## In4SiGeS2Te4 [No. 38]
GGA-PBEsol results
average volume per atom: 25.4 Å³ per atom

## TaTi3S4Se4 [No. 156], in the TaMo3S4Se4 lattice
GGA-PBEsol results
density of electronic states g(E) within roughly 0.4 eV on either side of the Fermi level: 0.549 states/eV per atom

## HfW3 [No. 123]
r²SCAN results
average volume per atom: 16.8 Å³ per atom

## B4AsP3 [No. 8]
PET-OMAD-S (machine-learned potential) results
polycrystalline longitudinal elastic wave velocity v_l: 9.406 km s⁻¹
transverse sound velocity v_t of the polycrystalline aggregate: 5.897 km s⁻¹
Debye temperature from elastic constants: 843.0 K

## La2GaAl2Ge [No. 187], (0001) biaxial strain, ε = +1%
r2SCAN+SOC results
density of electronic states g(E) within roughly 0.2 eV on either side of the Fermi level: 0.404 states/eV per atom

## Hf3Zn [No. 123]
GGA-PBEsol results
elastic stiffness c13: 102.1 GPa
elastic stiffness c33: 138.1 GPa
elastic stiffness c44: 89.91 GPa
direction-averaged ω_p: 4.433 eV
Drude ħω_p (ab-plane component): 4.942 eV
Drude plasma frequency for light polarized along c: 3.178 eV

## Co4AlIn2Ge [Pmmm]
r²SCAN results
remark: without LO-TO splitting
highest Γ-point phonon frequency: 292 cm^-1

## Ba3SrZn2As2Sb2 [Pm]
HSE06 results
average volume per atom: 34.5 Å³ per atom

## Ag2PtF6 [No. 148], under +0.75% shear between [1-100] and [0001]
r2SCAN+SOC results
strain-induced change in total energy: 0.026 meV/atom
τ: 0.076 GPa

## CaZrN2 [No. 166], P = 12 GPa
TASK results
calculated energy band gap: 1.21 eV

## BaSrIn2O6 [No. 225]
SOGGA results
compression modulus: 114 GPa

## cubic Sr2Si [Fm-3m], -1.6% biaxial strain in the (001) plane
HSE06 results
calculated energy band gap: 0.65 eV

## TiNiAl2 [No. 63]
GGA-PBEsol results
ΔE_f: -0.52 eV/atom

## AuZn [No. 129], in the AuAl lattice
r²SCAN results
density of electronic states g(E) within roughly 0.4 eV on either side of the Fermi level: 0.322 states/eV per atom

## MoAs [No. 187], uniaxial strain ∥ [0001]: -3%, transverse dimensions constant
optB86b-vdW results
resistivity–mean free path product in the basal plane: 13.42 10⁻¹⁶ Ω m²
ρ_0 × λ (∥ c): 9.956 10⁻¹⁶ Ω m²
strain-induced change in total energy: 19.52 meV/atom
uniaxial stress σ (positive in tension): -13.15 GPa

## GaB2As2Sb [No. 44]
HSE12s results
calculated energy band gap: 0.00 eV